[DFT-HSE06] tetragonal MgCrAs in P4/nmm: computed electronic band gap = 0.00 eV